Q: What does HSE06 hybrid DFT give for MgRbBO₃ (P2₁3, #198)?
A: The computed maximum bandgap in the neighbourhood of the Fermi energy is 6.147 eV and the computed E_LUMO − E_HOMO is 6.147 eV.

Task: estimate the DFT (PBEsol) result for a (100) slab of PtMg₂SrSi (I4mm, #107) (8.8 Å thick).
Answer: specific surface energy 1.07 J m-2

Task: estimate the r2SCAN meta-GGA result for the (100) surface of Sc2Pd2Ga (Immm) (4.3 Å film).
Answer: specific surface energy 1.52 J m-2

Q: What does HSE06 hybrid DFT give for a (001) slab of CoMoGe (Pnma, #62) (6.9 Å thick) (remark: doubtful: it includes the strain energy of another functional's geometry)?
A: The specific surface energy is 2.47 J m-2.

Q: What does r2SCAN meta-GGA give for a neutral vacancy on the hafnium sublattice in a sheet of NbZrHfS₆ (simulation box of 36 atoms)?
A: The distance between the outermost atomic planes is 2.924 Å, the mean outward relaxation of the nearest neighbours around the defect is 0.067 Å and the maximum change in position of a host atom is 0.206 Å.

Task: estimate the HSE06 hybrid DFT result for Pd₂Pt₄Nb (C2/m, #12) (remark: doubtful: it includes the strain energy of another functional's geometry).
Answer: ΔHf -0.48 eV per atom

Task: estimate the HSE06 hybrid DFT result for platinum replacing zinc in kesterite-type SnZnCu₂S₄ (on 1 of 4 sublattice sites) (remark: doubtful: a missing or small moment may come from starting with too little spin, or none).
Answer: computed maximum bandgap in the neighbourhood of the Fermi energy 0.408 eV, computed E_LUMO − E_HOMO 0.000 eV, net spin magnetisation per cell 0.000 Bohr magnetons and maximum local spin moment 0.000 Bohr magnetons

Q: What does DFT (PBEsol) give for a (001) slab of MoUC₂ (Pnma, #62) (16.5 Å thick)?
A: The work function Φ is 4.80 eV.

Task: estimate the HSE12 result for neutral titanium on the tellurium site in a sheet of TiZrSe₂Te₂ (simulation box of 36 atoms) (remark: doubtful).
Answer: computed maximum bandgap in the neighbourhood of the Fermi energy 0.343 eV

Task: estimate the TM result for phosphorus replacing silicon (site 1 of 8) in GeSi₈C (R3m, #160) (on 1 of 32 sublattice sites) (remark: doubtful: it includes the strain energy of another functional's geometry).
Answer: energy of substitution -0.52 eV

Task: estimate the r2SCAN meta-GGA result for a (001) slab of Ir₄LaGe₆ (I4̄2m, #121) (8.9 Å thick).
Answer: specific surface energy 1.19 J m-2

Q: What does HSE06 hybrid DFT give for a (010) slab of Ga₂PSb (C2/m, #12) (7.3 Å thick) (remark: doubtful: it includes the strain energy of another functional's geometry)?
A: The specific surface energy is 0.52 J m-2.